r2SCAN+SOC run on trigonal NbAlMo [No. 156], (11-20) slab, 11.3 Å thin film finished: work function φ = 4.42 eV
DFT (LDA) run on CdCl2-type CoCl2 [No. 166], nanosheet, 4-layer finished: largest atomic spin magnetic moment = 2.407 Bohr magnetons